Computed values

Formula  Symmetry  Case  Method  Remark  Result
KSbO2  C2/c  -  DFT (r2SCAN)  -  bulk modulus 31 GPa
V3O5  P2/c  (001) surface  r2SCAN+U  -  ionization potential 5.2 eV
BSe₃Y₄  Cmmm  -  DFT (r2SCAN)  -  bulk modulus 80 GPa
low-barium disilicate  -  -  G0W0 with the Bethe-Salpeter equation (from r2SCAN)  estimated for the indirect exciton, with the direct one at 7.28 eV  calculated optical gap by G0W0 and the Bethe-Salpeter equation 7.11 eV
Bi₃O₂Sr₆  I4/mmm  -  r2SCAN+rVV10  -  volume 31 Å³/atom
Cu₃GeSe₄ (001) surface  I4̄2m  -  DFT (r2SCAN)  -  surface energy 0.5 J/m2
AgCuAl2S4  I-4  (102) surface  DFT (r2SCAN)  -  surface energy 0.6 J/m2
Ba₂F₈Zr  Pnma  -  DFT (r2SCAN)  -  bulk modulus 56 GPa